Simulation summary

PBEsol gives orthorhombic Pd1 Pt1 S4 in Fdd2 (remark: doubtful: the cell and its end members may not have kept one structure) an energy relative to the composition-weighted average of PtS₂ and PdS₂ in their Pnnm forms of 23.7 meV/atom.